Computed values

cubic W3In (space group Pm-3n, cubic)
functional: DFT (PBEsol)
atomic volume: 16.4 Å³/atom

trigonal In3NAs2 (space group P3m1, trigonal)
functional: hybrid DFT (HSE06)
atomic volume: 23.7 Å³/atom

tetragonal CuIn4AlTe8 (space group P-42m, tetragonal)
functional: hybrid DFT (HSE06)
atomic volume: 34.4 Å³/atom

GaBr2I (space group C2/m), at 1 GPa
functional: DFT-LDA
atomic volume: 31.7 Å³/atom